Sc2VRh5B2 [P4/mbm], neutral vanadium on the Rh site (14-fold site), 40-atom cell, from the pure elements
functional: DFT (r2SCAN)
remark: doubtful
formation energy: 1.1 eV

In3AlPSb3 [Pmm2], neutral P_i center, 32-atom cell, from the pure elements
functional: hybrid DFT (HSE06)
remark: doubtful: it includes the strain energy of another functional's geometry
formation energy: 1.8 eV